Relaxed structures from a DFT study of atomic H adsorbed on Ir(211) precovered with 1.6 acac per nm²

They can include metastable forms and reference structures, such as a clean host or a free molecule. Learned potentials proposed many of the starting structures, and made any amorphous part.

A slab (C15H22Ir120O6), relaxed in rev-vdW-DF2 with the first 60 atoms held:
163
Lattice="13.643 0 0 -2.7286 13.3674 0 0 0 27.5" pbc="T T F"
Ir 6.822 0 6
Ir -0.273 1.337 6
Ir 6.276 2.674 6
Ir -0.819 4.01 6
Ir 5.73 5.347 6
Ir -1.364 6.684 6
Ir 5.184 8.02 6
Ir -1.91 9.357 6
Ir 4.639 10.694 6
Ir -2.456 12.031 6
Ir 2.183 0.446 6.788
Ir 8.732 1.782 6.788
Ir 1.637 3.119 6.788
Ir 8.186 4.456 6.788
Ir 1.091 5.792 6.788
Ir 7.64 7.129 6.788
Ir 0.546 8.466 6.788
Ir 7.094 9.803 6.788
Ir 0 11.139 6.788
Ir 6.549 12.476 6.788
Ir 11.187 0.891 7.575
Ir 4.093 2.228 7.575
Ir 10.642 3.565 7.575
Ir 3.547 4.901 7.575
Ir 10.096 6.238 7.575
Ir 3.002 7.575 7.575
Ir 9.55 8.912 7.575
Ir 2.456 10.248 7.575
Ir 9.004 11.585 7.575
Ir 1.91 12.922 7.575
Ir 0 0 8.363
Ir 6.549 1.337 8.363
Ir -0.546 2.674 8.363
Ir 6.003 4.01 8.363
Ir -1.091 5.347 8.363
Ir 5.457 6.684 8.363
Ir -1.637 8.02 8.363
Ir 4.912 9.357 8.363
Ir -2.183 10.694 8.363
Ir 4.366 12.031 8.363
Ir 9.004 0.446 9.151
Ir 1.91 1.782 9.151
Ir 8.459 3.119 9.151
Ir 1.364 4.456 9.151
Ir 7.913 5.792 9.151
Ir 0.819 7.129 9.151
Ir 7.367 8.466 9.151
Ir 0.273 9.803 9.151
Ir 6.822 11.139 9.151
Ir -0.273 12.476 9.151
Ir 4.366 0.891 9.938
Ir 10.914 2.228 9.938
Ir 3.82 3.565 9.938
Ir 10.369 4.901 9.938
Ir 3.274 6.238 9.938
Ir 9.823 7.575 9.938
Ir 2.729 8.912 9.938
Ir 9.277 10.248 9.938
Ir 2.183 11.585 9.938
Ir 8.732 12.922 9.938
Ir 13.343 1.335 10.717
Ir 6.25 2.672 10.712
Ir 12.787 4 10.721
Ir 5.707 5.348 10.72
Ir 12.251 6.682 10.713
Ir 5.151 8.015 10.721
Ir 11.702 9.353 10.717
Ir 4.609 10.691 10.716
Ir 11.159 12.026 10.717
Ir 4.062 13.357 10.717
Ir 2.157 0.441 11.45
Ir 7.064 9.797 11.446
Ir 8.701 1.779 11.458
Ir 1.605 3.116 11.458
Ir 8.17 4.453 11.452
Ir 1.057 5.783 11.461
Ir 7.613 7.13 11.462
Ir 0.523 8.459 11.456
Ir -0.035 11.139 11.465
Ir 6.522 12.474 11.454
Ir 11.193 0.895 12.299
Ir 4.094 2.23 12.262
Ir 10.644 3.561 12.35
Ir 3.557 4.901 12.299
Ir 10.105 6.243 12.277
Ir 3.018 7.545 12.309
Ir 9.556 8.915 12.329
Ir 2.463 10.245 12.265
Ir 9.007 11.581 12.265
Ir 1.919 12.945 12.306
Ir 6.535 1.338 13.108
Ir 6.017 4.009 13.112
Ir 12.534 5.345 13.083
Ir 5.474 6.687 13.144
Ir -1.623 8.018 13.111
Ir 4.912 9.351 13.13
Ir -2.175 10.697 13.117
Ir 4.38 12.034 13.142
Ir -2.723 13.362 13.111
Ir -0.528 2.67 13.151
Ir 7.888 5.777 13.744
Ir 8.94 0.462 13.766
Ir 1.871 1.759 13.763
Ir 8.45 3.119 13.778
Ir 1.309 4.47 13.769
Ir 0.799 7.128 13.78
Ir 7.343 8.488 13.78
Ir 0.24 9.795 13.779
Ir 6.775 11.115 13.757
Ir -0.266 12.491 13.791
Ir 3.742 3.544 14.534
Ir 2.619 8.907 14.522
Ir 2.09 11.542 14.526
Ir 8.637 12.893 14.535
Ir 4.284 0.879 14.583
Ir 10.857 2.189 14.561
Ir 3.205 6.229 14.56
Ir 9.755 7.575 14.577
Ir 9.178 10.252 14.573
Ir 10.27 4.874 14.655
H 2.853 10.323 15.616
O 11.873 5.407 16.024
H 6.741 3.409 16.273
H -2.069 12.735 16.332
O 4.774 1.607 16.396
C 4.642 2.964 16.388
O 9.233 5.364 16.393
O 9.609 10.939 16.425
C 9.478 12.299 16.414
C 10.616 7.374 16.529
O 10.776 1.868 16.628
C 3.264 3.493 16.588
O 3.18 5.904 16.638
C 11.806 6.549 16.566
C 9.306 6.697 16.55
H -0.084 7.716 16.557
C 8.096 12.825 16.582
H 13.294 0.756 16.828
H 5.736 4.792 16.78
H 2.558 2.717 16.911
C 5.862 3.704 16.865
H 7.213 7.044 16.878
H 7.38 12.046 16.873
C 10.69 13.035 16.914
H 10.683 8.342 17.035
C 10.544 0.757 17.187
C 3.029 4.792 17.219
C -0.612 7.044 17.264
C 8.176 7.292 17.349
H 8.27 8.384 17.416
H 0.061 6.209 17.491
H 6.056 3.439 17.921
H 10.866 12.766 17.971
H -0.852 7.626 18.164
H 8.818 0.516 18.396
H 8.187 6.861 18.366
C 9.879 0.796 18.529
C 2.555 4.816 18.642
H 1.566 4.332 18.703
H 9.92 1.809 18.946
H 2.482 5.845 19.009
H 10.322 0.066 19.221
H 3.232 4.23 19.283

A slab (C15H22Ir120O6), relaxed in rev-vdW-DF2 with the first 60 atoms held:
163
Lattice="13.643 0 0 -2.7286 13.3674 0 0 0 27.5" pbc="T T F"
Ir 6.822 0 6
Ir -0.273 1.337 6
Ir 6.276 2.674 6
Ir -0.819 4.01 6
Ir 5.73 5.347 6
Ir -1.364 6.684 6
Ir 5.184 8.02 6
Ir -1.91 9.357 6
Ir 4.639 10.694 6
Ir -2.456 12.031 6
Ir 2.183 0.446 6.788
Ir 8.732 1.782 6.788
Ir 1.637 3.119 6.788
Ir 8.186 4.456 6.788
Ir 1.091 5.792 6.788
Ir 7.64 7.129 6.788
Ir 0.546 8.466 6.788
Ir 7.094 9.803 6.788
Ir 0 11.139 6.788
Ir 6.549 12.476 6.788
Ir 11.187 0.891 7.575
Ir 4.093 2.228 7.575
Ir 10.642 3.565 7.575
Ir 3.547 4.901 7.575
Ir 10.096 6.238 7.575
Ir 3.002 7.575 7.575
Ir 9.55 8.912 7.575
Ir 2.456 10.248 7.575
Ir 9.004 11.585 7.575
Ir 1.91 12.922 7.575
Ir 0 0 8.363
Ir 6.549 1.337 8.363
Ir -0.546 2.674 8.363
Ir 6.003 4.01 8.363
Ir -1.091 5.347 8.363
Ir 5.457 6.684 8.363
Ir -1.637 8.02 8.363
Ir 4.912 9.357 8.363
Ir -2.183 10.694 8.363
Ir 4.366 12.031 8.363
Ir 9.004 0.446 9.151
Ir 1.91 1.782 9.151
Ir 8.459 3.119 9.151
Ir 1.364 4.456 9.151
Ir 7.913 5.792 9.151
Ir 0.819 7.129 9.151
Ir 7.367 8.466 9.151
Ir 0.273 9.803 9.151
Ir 6.822 11.139 9.151
Ir -0.273 12.476 9.151
Ir 4.366 0.891 9.938
Ir 10.914 2.228 9.938
Ir 3.82 3.565 9.938
Ir 10.369 4.901 9.938
Ir 3.274 6.238 9.938
Ir 9.823 7.575 9.938
Ir 2.729 8.912 9.938
Ir 9.277 10.248 9.938
Ir 2.183 11.585 9.938
Ir 8.732 12.922 9.938
Ir 13.336 1.33 10.717
Ir 6.254 2.671 10.718
Ir 12.793 4.008 10.72
Ir 5.699 5.343 10.717
Ir 12.251 6.676 10.723
Ir 5.156 8.017 10.714
Ir 11.706 9.349 10.714
Ir 4.61 10.685 10.717
Ir 11.162 12.03 10.711
Ir 4.07 13.365 10.709
Ir 7.071 9.794 11.444
Ir 2.146 0.436 11.463
Ir 8.71 1.791 11.48
Ir 1.599 3.113 11.464
Ir 8.154 4.444 11.491
Ir 1.066 5.785 11.459
Ir 7.615 7.118 11.452
Ir 0.515 8.463 11.462
Ir -0.024 11.134 11.453
Ir 6.524 12.474 11.454
Ir 11.199 0.881 12.322
Ir 4.096 2.225 12.266
Ir 10.636 3.568 12.292
Ir 3.564 4.879 12.311
Ir 10.102 6.252 12.344
Ir 3.009 7.575 12.267
Ir 9.552 8.903 12.295
Ir 2.468 10.278 12.31
Ir 9.012 11.584 12.264
Ir 1.909 12.924 12.274
Ir 6.561 1.328 13.089
Ir 13.087 2.678 13.118
Ir 5.992 4.012 13.125
Ir -1.071 5.347 13.133
Ir 5.452 6.69 13.132
Ir -1.62 8.025 13.119
Ir 4.925 9.364 13.136
Ir -2.166 10.702 13.094
Ir 4.374 12.041 13.12
Ir -2.726 13.366 13.148
Ir 6.773 11.133 13.749
Ir 9.01 0.428 13.775
Ir 1.858 1.784 13.766
Ir 8.438 3.109 13.835
Ir 1.365 4.443 13.789
Ir 7.858 5.825 13.771
Ir 0.79 7.126 13.777
Ir 7.322 8.453 13.762
Ir 0.262 9.811 13.782
Ir -0.295 12.464 13.774
Ir 4.324 0.891 14.532
Ir 10.883 2.212 14.55
Ir 3.168 6.237 14.53
Ir 2.631 8.873 14.524
Ir 9.222 10.261 14.513
Ir 3.739 3.546 14.596
Ir 10.295 4.898 14.585
Ir 9.784 7.598 14.575
Ir 2.11 11.574 14.565
Ir 8.651 12.877 14.59
H 3.396 7.656 15.618
O 7.881 3.162 15.935
C 5.418 1.061 16.323
H 6.175 1.855 16.31
H -1.121 9.366 16.357
C 4.043 1.574 16.545
O 10.861 2.593 16.509
O 3.914 2.935 16.515
C 10.873 3.941 16.548
C 10.027 10.3 16.481
C 8.697 10.888 16.548
H 10.863 11.005 16.541
O 2.762 12.019 16.51
O 8.652 12.257 16.514
H -0.64 4.208 16.582
C 9.614 4.697 16.607
H -1.471 7.628 16.556
C 10.417 8.889 16.565
C 8.31 4.05 16.721
O 9.57 7.889 16.657
H 6.58 10.587 16.752
C 3.204 13.164 16.838
C 11.871 8.637 16.864
H 8.013 0.036 17.102
H 2.014 1.117 17.06
H 7.572 9.146 17.148
C 12.121 4.525 17.158
H 9.686 5.641 17.157
H 12.085 5.62 17.187
C 7.516 10.24 17.215
C 3.029 0.873 17.407
H 0.434 13.151 17.376
H 7.193 5.57 17.676
C 4.397 13.206 17.738
H 6.451 3.945 17.799
C 7.4 4.495 17.823
H -1.621 8.744 17.954
H 12.225 4.136 18.186
H 4.541 12.242 18.24
H 7.508 10.539 18.279
H 3.13 1.226 18.448
H 7.062 0.66 18.465
H 7.891 4.396 18.803

A slab (C15H22Ir120O6), relaxed in rev-vdW-DF2 with the first 60 atoms held:
163
Lattice="13.643 0 0 -2.7286 13.3674 0 0 0 27.5" pbc="T T F"
Ir 6.822 0 6
Ir -0.273 1.337 6
Ir 6.276 2.674 6
Ir -0.819 4.01 6
Ir 5.73 5.347 6
Ir -1.364 6.684 6
Ir 5.184 8.02 6
Ir -1.91 9.357 6
Ir 4.639 10.694 6
Ir -2.456 12.031 6
Ir 2.183 0.446 6.788
Ir 8.732 1.782 6.788
Ir 1.637 3.119 6.788
Ir 8.186 4.456 6.788
Ir 1.091 5.792 6.788
Ir 7.64 7.129 6.788
Ir 0.546 8.466 6.788
Ir 7.094 9.803 6.788
Ir 0 11.139 6.788
Ir 6.549 12.476 6.788
Ir 11.187 0.891 7.575
Ir 4.093 2.228 7.575
Ir 10.642 3.565 7.575
Ir 3.547 4.901 7.575
Ir 10.096 6.238 7.575
Ir 3.002 7.575 7.575
Ir 9.55 8.912 7.575
Ir 2.456 10.248 7.575
Ir 9.004 11.585 7.575
Ir 1.91 12.922 7.575
Ir 0 0 8.363
Ir 6.549 1.337 8.363
Ir -0.546 2.674 8.363
Ir 6.003 4.01 8.363
Ir -1.091 5.347 8.363
Ir 5.457 6.684 8.363
Ir -1.637 8.02 8.363
Ir 4.912 9.357 8.363
Ir -2.183 10.694 8.363
Ir 4.366 12.031 8.363
Ir 9.004 0.446 9.151
Ir 1.91 1.782 9.151
Ir 8.459 3.119 9.151
Ir 1.364 4.456 9.151
Ir 7.913 5.792 9.151
Ir 0.819 7.129 9.151
Ir 7.367 8.466 9.151
Ir 0.273 9.803 9.151
Ir 6.822 11.139 9.151
Ir -0.273 12.476 9.151
Ir 4.366 0.891 9.938
Ir 10.914 2.228 9.938
Ir 3.82 3.565 9.938
Ir 10.369 4.901 9.938
Ir 3.274 6.238 9.938
Ir 9.823 7.575 9.938
Ir 2.729 8.912 9.938
Ir 9.277 10.248 9.938
Ir 2.183 11.585 9.938
Ir 8.732 12.922 9.938
Ir 13.338 1.332 10.717
Ir 6.249 2.673 10.713
Ir 12.796 4.007 10.716
Ir 5.704 5.345 10.716
Ir 12.251 6.681 10.715
Ir 5.152 8.017 10.721
Ir 11.698 9.349 10.721
Ir 4.613 10.691 10.719
Ir 11.159 12.027 10.714
Ir 4.062 13.356 10.717
Ir 2.158 0.44 11.45
Ir 8.696 1.777 11.451
Ir 1.604 3.117 11.459
Ir 8.164 4.457 11.452
Ir 1.066 5.789 11.454
Ir 7.612 7.127 11.457
Ir 0.513 8.458 11.461
Ir 7.072 9.797 11.456
Ir -0.033 11.134 11.464
Ir 6.526 12.475 11.46
Ir 11.191 0.895 12.327
Ir 4.095 2.23 12.264
Ir 10.642 3.56 12.264
Ir 3.552 4.902 12.299
Ir 10.099 6.242 12.299
Ir 3.017 7.546 12.311
Ir 2.467 10.245 12.264
Ir 9.014 11.588 12.278
Ir 1.923 12.945 12.302
Ir 9.557 8.908 12.353
Ir 6.545 1.334 13.117
Ir -0.533 2.671 13.129
Ir 6.018 4.012 13.122
Ir 12.545 5.349 13.108
Ir 5.45 6.682 13.127
Ir -1.627 8.02 13.14
Ir 4.924 9.355 13.132
Ir -2.182 10.695 13.085
Ir 4.382 12.038 13.136
Ir -2.719 13.36 13.107
Ir 6.796 11.128 13.747
Ir 8.98 0.466 13.781
Ir 1.87 1.759 13.763
Ir 8.417 3.098 13.759
Ir 1.306 4.47 13.768
Ir 7.849 5.805 13.764
Ir 0.791 7.126 13.782
Ir 7.358 8.463 13.779
Ir 0.245 9.797 13.778
Ir -0.263 12.491 13.785
Ir 3.736 3.542 14.534
Ir 10.277 4.873 14.54
Ir 2.622 8.906 14.522
Ir 2.091 11.542 14.526
Ir 4.283 0.878 14.582
Ir 10.82 2.231 14.572
Ir 3.199 6.23 14.561
Ir 9.763 7.534 14.562
Ir 9.181 10.223 14.65
Ir 8.664 12.923 14.576
H 2.851 10.325 15.616
O 10.789 10.747 16.005
H 6.696 3.39 16.282
H -0.407 4.723 16.301
O 4.739 1.603 16.409
O 11.277 2.925 16.421
C 4.605 2.959 16.396
C 11.143 4.284 16.406
O 8.157 10.707 16.392
C 9.542 12.715 16.522
H -1.103 12.953 16.523
C 3.228 3.491 16.584
C 9.764 4.811 16.592
O 3.16 5.902 16.635
O 9.704 7.222 16.629
C 10.729 11.885 16.557
C 8.231 12.038 16.556
H 5.702 4.785 16.793
H 12.238 6.113 16.809
H 2.516 2.715 16.896
C 5.825 3.696 16.882
H 9.057 4.031 16.904
C 12.359 5.024 16.895
H 6.14 12.362 16.913
H 12.339 0.313 17.032
C 2.979 4.79 17.209
C 9.495 6.113 17.201
C -1.686 12.36 17.26
H 9.92 0.355 17.42
C 7.107 12.629 17.364
H -1.059 11.511 17.56
H 6.014 3.425 17.937
H 12.539 4.757 17.953
H -1.918 13.01 18.114
H 7.138 12.207 18.384
H 7.812 5.879 18.474
H 1.428 4.382 18.609
C 2.442 4.818 18.608
C 8.878 6.156 18.566
H 2.389 5.847 18.981
H 8.936 7.17 18.979
H 9.346 5.427 19.242
H 3.056 4.196 19.276

A slab (C15H22Ir120O6), relaxed in rev-vdW-DF2 with the first 60 atoms held:
163
Lattice="13.643 0 0 -2.7286 13.3674 0 0 0 27.5" pbc="T T F"
Ir 6.822 0 6
Ir -0.273 1.337 6
Ir 6.276 2.674 6
Ir -0.819 4.01 6
Ir 5.73 5.347 6
Ir -1.364 6.684 6
Ir 5.184 8.02 6
Ir -1.91 9.357 6
Ir 4.639 10.694 6
Ir -2.456 12.031 6
Ir 2.183 0.446 6.788
Ir 8.732 1.782 6.788
Ir 1.637 3.119 6.788
Ir 8.186 4.456 6.788
Ir 1.091 5.792 6.788
Ir 7.64 7.129 6.788
Ir 0.546 8.466 6.788
Ir 7.094 9.803 6.788
Ir 0 11.139 6.788
Ir 6.549 12.476 6.788
Ir 11.187 0.891 7.575
Ir 4.093 2.228 7.575
Ir 10.642 3.565 7.575
Ir 3.547 4.901 7.575
Ir 10.096 6.238 7.575
Ir 3.002 7.575 7.575
Ir 9.55 8.912 7.575
Ir 2.456 10.248 7.575
Ir 9.004 11.585 7.575
Ir 1.91 12.922 7.575
Ir 0 0 8.363
Ir 6.549 1.337 8.363
Ir -0.546 2.674 8.363
Ir 6.003 4.01 8.363
Ir -1.091 5.347 8.363
Ir 5.457 6.684 8.363
Ir -1.637 8.02 8.363
Ir 4.912 9.357 8.363
Ir -2.183 10.694 8.363
Ir 4.366 12.031 8.363
Ir 9.004 0.446 9.151
Ir 1.91 1.782 9.151
Ir 8.459 3.119 9.151
Ir 1.364 4.456 9.151
Ir 7.913 5.792 9.151
Ir 0.819 7.129 9.151
Ir 7.367 8.466 9.151
Ir 0.273 9.803 9.151
Ir 6.822 11.139 9.151
Ir -0.273 12.476 9.151
Ir 4.366 0.891 9.938
Ir 10.914 2.228 9.938
Ir 3.82 3.565 9.938
Ir 10.369 4.901 9.938
Ir 3.274 6.238 9.938
Ir 9.823 7.575 9.938
Ir 2.729 8.912 9.938
Ir 9.277 10.248 9.938
Ir 2.183 11.585 9.938
Ir 8.732 12.922 9.938
Ir 13.342 1.328 10.721
Ir 6.245 2.673 10.721
Ir 12.802 4.005 10.71
Ir 5.7 5.339 10.721
Ir 12.252 6.684 10.714
Ir 5.156 8.015 10.713
Ir 11.702 9.354 10.721
Ir 4.616 10.695 10.71
Ir 11.163 12.027 10.711
Ir 4.059 13.359 10.718
Ir 1.07 5.782 11.448
Ir 0.519 8.457 11.447
Ir 2.152 0.451 11.482
Ir 8.693 1.775 11.459
Ir 1.612 3.108 11.486
Ir 8.16 4.453 11.454
Ir 7.608 7.124 11.459
Ir 7.074 9.797 11.456
Ir -0.023 11.136 11.451
Ir 6.512 12.475 11.469
Ir 11.199 0.918 12.31
Ir 4.086 2.226 12.291
Ir 10.643 3.567 12.264
Ir 3.551 4.91 12.344
Ir 10.102 6.241 12.297
Ir 3 7.563 12.295
Ir 9.571 8.885 12.312
Ir 2.465 10.245 12.265
Ir 9.014 11.583 12.264
Ir 1.923 12.911 12.32
Ir 6.547 1.33 13.116
Ir -0.545 2.679 13.108
Ir 6.022 4.014 13.138
Ir 12.548 5.352 13.111
Ir 5.453 6.687 13.11
Ir -1.622 8.021 13.146
Ir 4.934 9.366 13.096
Ir -2.173 10.703 13.135
Ir 4.361 12.033 13.13
Ir -2.721 13.354 13.111
Ir 0.228 9.795 13.748
Ir 9.012 0.462 13.794
Ir 1.88 1.772 13.835
Ir 8.419 3.097 13.765
Ir 1.31 4.49 13.77
Ir 7.855 5.807 13.767
Ir 0.776 7.11 13.762
Ir 7.348 8.47 13.781
Ir 6.792 11.134 13.779
Ir -0.264 12.457 13.775
Ir 4.333 0.872 14.55
Ir 10.28 4.879 14.531
Ir 2.679 8.922 14.514
Ir 9.173 10.248 14.524
Ir 8.637 12.88 14.529
Ir 10.843 2.218 14.588
Ir 3.738 3.551 14.589
Ir 3.234 6.256 14.579
Ir 9.754 7.566 14.56
Ir 2.103 11.539 14.592
H 9.4 11.664 15.62
O 1.342 1.741 15.907
H -0.391 4.854 16.287
H 5.985 8.082 16.35
O 11.352 2.983 16.391
C 11.173 4.334 16.386
O 4.454 1.313 16.49
C 4.367 2.663 16.533
H 5.663 6.334 16.503
C 3.486 8.97 16.483
C 2.152 9.549 16.547
H 4.316 9.683 16.54
O 2.105 10.919 16.51
H 6.465 3.098 16.572
C 3.046 3.311 16.586
C 9.777 4.815 16.586
O 9.667 7.225 16.631
C 3.888 7.564 16.563
O 3.056 6.552 16.665
C 1.836 2.494 16.776
H 12.198 6.201 16.788
C 5.351 7.329 16.843
H 0.037 9.253 16.765
H 9.099 4.012 16.905
C 12.361 5.118 16.878
H 1.033 7.805 17.142
C 5.565 3.322 17.165
H 3.037 4.248 17.155
H 5.432 4.408 17.232
C 9.474 6.108 17.193
C 0.975 8.898 17.218
H 12.55 4.863 17.936
H 5.505 7.412 17.936
H 0.142 2.128 18.035
C 1.163 2.521 18.113
H 5.706 2.905 18.178
H 0.974 9.191 18.283
H 1.16 3.54 18.524
H 7.834 5.705 18.489
C 8.853 6.126 18.558
H 1.747 1.89 18.806
H 8.79 7.151 18.939
H 9.413 5.486 19.256

A slab (C15H21Ir120O6), relaxed in rev-vdW-DF2 with the first 60 atoms held:
162
Lattice="13.643 0 0 -2.7286 13.3674 0 0 0 27.5" pbc="T T F"
Ir 6.822 0 6
Ir -0.273 1.337 6
Ir 6.276 2.674 6
Ir -0.819 4.01 6
Ir 5.73 5.347 6
Ir -1.364 6.684 6
Ir 5.184 8.02 6
Ir -1.91 9.357 6
Ir 4.639 10.694 6
Ir -2.456 12.031 6
Ir 2.183 0.446 6.788
Ir 8.732 1.782 6.788
Ir 1.637 3.119 6.788
Ir 8.186 4.456 6.788
Ir 1.091 5.792 6.788
Ir 7.64 7.129 6.788
Ir 0.546 8.466 6.788
Ir 7.094 9.803 6.788
Ir 0 11.139 6.788
Ir 6.549 12.476 6.788
Ir 11.187 0.891 7.575
Ir 4.093 2.228 7.575
Ir 10.642 3.565 7.575
Ir 3.547 4.901 7.575
Ir 10.096 6.238 7.575
Ir 3.002 7.575 7.575
Ir 9.55 8.912 7.575
Ir 2.456 10.248 7.575
Ir 9.004 11.585 7.575
Ir 1.91 12.922 7.575
Ir 0 0 8.363
Ir 6.549 1.337 8.363
Ir -0.546 2.674 8.363
Ir 6.003 4.01 8.363
Ir -1.091 5.347 8.363
Ir 5.457 6.684 8.363
Ir -1.637 8.02 8.363
Ir 4.912 9.357 8.363
Ir -2.183 10.694 8.363
Ir 4.366 12.031 8.363
Ir 9.004 0.446 9.151
Ir 1.91 1.782 9.151
Ir 8.459 3.119 9.151
Ir 1.364 4.456 9.151
Ir 7.913 5.792 9.151
Ir 0.819 7.129 9.151
Ir 7.367 8.466 9.151
Ir 0.273 9.803 9.151
Ir 6.822 11.139 9.151
Ir -0.273 12.476 9.151
Ir 4.366 0.891 9.938
Ir 10.914 2.228 9.938
Ir 3.82 3.565 9.938
Ir 10.369 4.901 9.938
Ir 3.274 6.238 9.938
Ir 9.823 7.575 9.938
Ir 2.729 8.912 9.938
Ir 9.277 10.248 9.938
Ir 2.183 11.585 9.938
Ir 8.732 12.922 9.938
Ir 13.343 1.327 10.721
Ir 6.244 2.673 10.722
Ir 12.803 4.005 10.71
Ir 5.699 5.338 10.721
Ir 12.253 6.684 10.714
Ir 5.156 8.015 10.713
Ir 11.703 9.355 10.722
Ir 4.616 10.695 10.71
Ir 11.163 12.027 10.713
Ir 4.058 13.359 10.718
Ir 1.071 5.783 11.448
Ir 0.519 8.459 11.447
Ir 2.152 0.45 11.483
Ir 8.69 1.776 11.458
Ir 1.613 3.108 11.485
Ir 8.159 4.453 11.453
Ir 7.606 7.122 11.458
Ir 7.071 9.797 11.455
Ir -0.024 11.136 11.451
Ir 6.51 12.474 11.467
Ir 11.192 0.926 12.298
Ir 4.087 2.226 12.292
Ir 10.642 3.568 12.261
Ir 3.552 4.91 12.345
Ir 10.101 6.239 12.296
Ir 3 7.563 12.296
Ir 9.568 8.876 12.303
Ir 2.465 10.245 12.265
Ir 9.012 11.583 12.26
Ir 1.923 12.911 12.321
Ir 6.55 1.329 13.12
Ir -0.545 2.678 13.108
Ir 6.023 4.013 13.139
Ir 12.547 5.352 13.111
Ir 5.455 6.689 13.111
Ir -1.623 8.021 13.145
Ir 4.933 9.367 13.096
Ir -2.183 10.702 13.147
Ir 4.362 12.032 13.131
Ir 10.913 13.353 13.121
Ir 0.224 9.795 13.748
Ir 9.018 0.459 13.794
Ir 1.878 1.771 13.835
Ir 8.421 3.096 13.765
Ir 1.309 4.489 13.77
Ir 7.856 5.808 13.769
Ir 0.776 7.109 13.761
Ir 7.352 8.473 13.78
Ir 6.8 11.136 13.78
Ir -0.268 12.457 13.775
Ir 4.331 0.872 14.55
Ir 10.28 4.879 14.531
Ir 2.677 8.923 14.514
Ir 9.175 10.258 14.503
Ir 8.645 12.873 14.507
Ir 10.847 2.214 14.589
Ir 3.737 3.55 14.589
Ir 3.233 6.255 14.579
Ir 9.755 7.571 14.56
Ir 2.098 11.538 14.593
O 1.341 1.743 15.909
H -0.392 4.85 16.286
H 5.981 8.083 16.345
O 11.349 2.982 16.391
C 11.171 4.334 16.384
O 4.452 1.312 16.49
C 4.367 2.662 16.532
H 5.661 6.335 16.499
C 3.483 8.97 16.483
C 2.149 9.549 16.547
H 4.313 9.683 16.54
O 2.101 10.918 16.511
H 6.467 3.091 16.57
C 3.047 3.312 16.587
C 9.775 4.817 16.584
O 9.673 7.229 16.631
C 3.885 7.564 16.561
O 3.054 6.552 16.665
C 1.836 2.498 16.777
H 12.198 6.2 16.781
C 5.348 7.33 16.84
H 0.034 9.251 16.764
H 9.095 4.017 16.904
C 12.36 5.118 16.875
H 1.031 7.804 17.142
C 5.567 3.32 17.163
H 3.04 4.249 17.155
H 5.437 4.407 17.226
C 9.476 6.111 17.192
C 0.972 8.897 17.217
H 12.547 4.867 17.935
H 5.504 7.413 17.932
H 0.145 2.128 18.04
C 1.162 2.532 18.113
H 5.706 2.906 18.177
H 0.969 9.19 18.282
H 1.148 3.557 18.512
H 7.8 5.788 18.459
C 8.846 6.131 18.553
H 1.753 1.917 18.814
H 8.846 7.148 18.962
H 9.351 5.435 19.238
